Zr-O cleavage reaction in the wet etch of Zr silicate by aqueous HF2⁻ (model cluster Zr(OH)3-OSi(OH)3), 3 additional explicit water molecules, 1 M etchant, pathway in which the metal first binds the incoming group | ωB97M-V/SMD//B3LYP-D4 (remark: this method missed its lab check; includes the metal's uptake of water; the metal may hold too few waters; forms with a further bridge, which can be much lower, were left out) | relative Gibbs energy of IM3 (bond unbroken, new non-aqua ligand on the metal center, separated reactants = 0, 25 °C) -80.8 kJ mol⁻¹ | Gibbs free energy of the fourth transition state (Zr-O bond cleavage) relative to the separated reactants at 25 °C -56.1 kJ mol⁻¹ | Gibbs free energy of the product complex relative to the separated reactants at 25 °C -83.6 kJ mol⁻¹
Si nitride Si-N scission by H3PO4 (Si(NH2)2F-NH2 cluster, aqueous phase), 1 M etchant, 3 more waters treated explicitly, associative channel | PBE0-D3(BJ)/SMD//B3LYP-D4 (remark: this method missed its lab check) | G(INT3, adduct) − G(separated reactants) at 25 °C -54.5 kJ mol⁻¹ | free energy ΔG of the fourth reaction intermediate referenced to infinitely separated reactants (adduct, 25 °C) -80.9 kJ mol⁻¹ | Gibbs free energy change from the isolated reactants to the fifth transition state, which involves 3 hydrogen transfers, at 25 °C -78.9 kJ mol⁻¹ | free-energy difference at 25 °C (fifth intermediate, an adduct, minus separated reactants) -123.0 kJ mol⁻¹ | Gibbs free energy of TS6 (Si-N bond cleavage) relative to the separated reactants at 25 °C -77.2 kJ mol⁻¹ | Gibbs free energy of the product complex relative to the separated reactants at 25 °C -119.5 kJ mol⁻¹
aqueous Si-N acid hydrolysis of Si(NHSiH3)2F-NHSiH3 (SiN cluster model) with H3O⁺, 1 M etchant, 3 more waters treated explicitly, associative channel | ωB97M-V/C-PCM//B3LYP-D4 (remark: this method missed its lab check) | G(INT3, adduct) − G(separated reactants) at 25 °C 2.6 kJ mol⁻¹ | Gibbs free energy of the fourth transition state (Si-N bond cleavage) relative to the separated reactants at 25 °C 18.4 kJ mol⁻¹ | Gibbs free energy of the product complex relative to the separated reactants at 25 °C -36.2 kJ mol⁻¹
Si–N bond cleavage by H2O, aided by H2PO4⁻(aq), in the Si(NHSiH3)2F-NHSiH3 cluster model of silicon nitride, 1 M etchant, 3 more waters treated explicitly, associative channel | LC-ωPBE-D3(BJ)/SMD//B3LYP-D4 (remark: this method missed its lab check) | G(INT3, adduct) − G(separated reactants) at 25 °C 2.9 kJ mol⁻¹ | free energy ΔG of the fourth reaction intermediate referenced to infinitely separated reactants (adduct, 25 °C) 7.5 kJ mol⁻¹ | Gibbs free energy of the fourth transition state (Si-N bond cleavage) relative to the separated reactants at 25 °C 18.8 kJ mol⁻¹ | Gibbs free energy of the product complex relative to the separated reactants at 25 °C 3.4 kJ mol⁻¹